r2SCAN predicts that Hf2ZrPt (P4/mmm) has a shear modulus G of 59.2 GPa, a modulus of elasticity of 155 GPa, a ν of 0.31, a density of 13.2 g/cm^3, a bulk modulus −V(∂P/∂V) of 130 GPa and an elastic anisotropy index Aᵁ of 0.53.

r2SCAN gives TiCoSi (P-62m, hexagonal) an absorptive part of the interband relative permittivity at 3 eV of 25 and an absorptive part of the interband relative permittivity at 5 eV of 9.9.

r2SCAN gives ScGa2Ge (P4/mmm, tetragonal) a CIE L* of 86, a redness (a*) of -2, a b* (CIELAB color) of -1 and a colour coordinate C* (CIELAB) of 2.

r2SCAN gives Ni4GaAl3 (R3, rhombohedral) (remark: metallic, and in good metals electrons carry most of the heat) a ratio of bulk modulus to shear modulus of 1.98, a longitudinal wave speed c_L of 6.54 km/s, a transverse sound velocity of 3.59 km/s, a Debye-averaged speed of sound of 4.01 km/s, a Debye characteristic temperature of 520 K and a minimum lattice thermal conductivity of 1.5 W/m·K.

r2SCAN gives Rh2SbAs (Pmc21, orthorhombic) an avg. Bader charge (Rh) of -0.29 e, an avg. Bader charge (Sb) of 0.53 e and an avg. Bader charge (As) of 0.05 e.

r2SCAN predicts that SrIr2Ga5 (Immm, orthorhombic) has an occupation n_5d per Ir atom of 8.1, an occupied Ir 5d band centre relative to E_F of -2.97 eV, an occupation n_4s per Ga atom of 1.1, an occupied Ga 4s band centre relative to E_F of -6.60 eV, an occupation n_4p per Ga atom of 2.1 and an occupied Ga 4p band centre relative to E_F of -3.61 eV.

r2SCAN shifted to the HSE06 gap + SOC gives Sr2HgSbP (Cmc21, orthorhombic) an index of refraction for a-polarized light (589 nm) of 4.02, a refractive index along the b axis at 589 nm of 3.56 and a refractive index n_c at 589 nm of 3.99.

r2SCAN gives Mg2In3Bi (P-1, triclinic) an occupation n_5s per In atom of 1.3, an occupied In 5s band centre relative to E_F of -5.05 eV, an occupation n_5p per In atom of 2.1, an occupied In 5p band centre relative to E_F of -3.07 eV, an occupation n_6s per Bi atom of 1.9 and an occupied Bi 6s band centre relative to E_F of -11.14 eV.